Calculated properties

tsumoite (bismuth monotelluride), under biaxial strain of -2% in the (0001) plane by PET-MAD-S 1.6+D3(BJ) (machine-learned potential) -> strain energy 4.368 meV atom⁻¹, mean in-plane stress σ∥ (positive = tensile) -1.004 GPa
Cu4Ag2GaSn (space group No. 38), under biaxial strain of +2% in the (010) plane by DFT-r2SCAN -> computed Eg 0.00 eV
Sb2SeTe2, sheet by WC (remark: doubtful) -> valence band maximum below the vacuum level 4.97 eV
SrFI (space group No. 194) by revPBE -> atomic volume 28.2 Å3/atom
WZ indium(III) arsenide by DFT (LDA) (remark: doubtful) -> G_Hill 26.37 GPa, Young's modulus (Voigt–Reuss–Hill average) 68.91 GPa, C11 97.08 GPa, C12 46.65 GPa, C13 32.83 GPa, C33 116.2 GPa; vs experimental value: InAs (F-43m): shear modulus 28 GPa, Young's modulus 74 GPa
Cd2SeSO8 (space group No. 6) by DFT-r2SCAN -> computed Eg (direct) 3.066 eV
BaBiO2I (space group No. 63) by r2SCAN+D3(BJ) -> formation energy -2.13 eV atom⁻¹
Nb4AlC3 MAX phase, external pressure of 8 GPa by PET-OMat-S (machine-learned potential) -> atomic volume 12.7 Å3/atom